Calculated properties

Formula  Functional  Remark  log10 of the doping limit in cm⁻³
ZnTe with dopant densities of 10^20.2 cm⁻³ for P and 10^17 cm⁻³ for Cl after growth at 400 °C with anion share 0.3  VASP (PBEsol)  in holes, at the solubility limit  19.13
CuAlO2:Mg ([Mg] = 10^17.5 cm⁻³, growth temperature 1100 °C, anion share 0.8, Cu share 1)  HSE06 defect energies with PBEsol corrections  in holes, at the solubility limit  17.69
Ge, doped with 10^19.25 cm⁻³ Ga, grown at 800 °C  Ours   (r2SCAN)  in holes, at the solubility limit  20.88
lithium-doped SnO with a dopant concentration of 10^19.6 cm⁻³, grown at 700 °C with anion share 1 and a hydrogen partial pressure of 10^0 bar  Ours   (r2SCAN)  hydrogen from H2 or its compound with the anion, whichever gives it the lower chemical potential; in holes, at the solubility limit  20.23
GaSb with dopant densities of 10^19 cm⁻³ for Mg and 10^17.5 cm⁻³ for O after growth at 550 °C with anion share 0.5  VASP (PBEsol)  in holes, at the solubility limit  19.27
Be-doped GaAs (10^19.12 cm⁻³) grown at 1000 °C with an anion share of 0.3  VASP (PBEsol with hybrid band edges)  in holes, at the solubility limit  20.03
Be-doped GaSb (10^20.04 cm⁻³) grown at 700 °C with an anion share of 1  HSE (33% exact exchange) defect energies in mass action  in holes, at the solubility limit  20.12
GaAs, doped with 10^17.4 cm⁻³ Zn, grown at 700 °C with anion share 0.38 and 10^−1 bar of hydrogen, annealed at 400 °C  HSE (33% exact exchange) defect and phase energies with PBEsol corrections in mass action  in holes, at the solubility limit  19.62
carbon-doped GaAs grown at 550 °C and anion share 0.42 with a dopant concentration of 10^15.5 cm⁻³  HSE (33% exact exchange) defect and phase energies with PBEsol corrections in mass action  in holes, at the solubility limit  10.43
Na-doped SnS (10^18.2 cm⁻³) grown at 275 °C with an anion share of 1  VASP (PBEsol with hybrid band edges)  in holes, at the solubility limit  19.61
Nb-doped WS2 (10^20.52 cm⁻³) grown at 1100 °C with an anion share of 0.78  HSE06 defect energies with mass action  in holes, at the solubility limit  20.64
Li-doped ZnSe (10^19.5 cm⁻³) grown at 800 °C with an anion share of 1  Ours   (r2SCAN)  in holes, at the solubility limit  19.89
Al-doped 4H-SiC (10^20.1 cm⁻³) grown at 2200 °C with an anion share of 1  HSE06 defect energies in mass action  in holes, at the solubility limit  19.38
SnSe, doped with 10^18.1 cm⁻³ Na, grown at 300 °C with anion share 1  VASP (PBEsol with hybrid band edges)  in holes, at the solubility limit  19.42
MoSe2, doped with 10^20 cm⁻³ Nb, grown at 1100 °C with anion share 0.9  VASP (PBEsol with hybrid band edges)  in holes, at the solubility limit  20.58
GaAs with 30% GaP, doped with 10^19.24 cm⁻³ Be, grown at 1000 °C with anion share 0.8 and 10^−2 bar of hydrogen, annealed at 500 °C  Ours   (r2SCAN)  in holes, at the solubility limit  20.30